Computed values

YAg₂SnSe₄ (P2/m) by DFT-r2SCAN -> reflectance (λ = 450 nm) 33 %, reflectance (λ = 550 nm) 27 %, reflectance (λ = 633 nm) 33 %, reflectance (λ = 650 nm) 35 %